DFT results

Crystal; Symmetry; Functional; Computed VBM–CBM gap [eV]
TaNbCu3Ag3; #99; HSE06; 0.00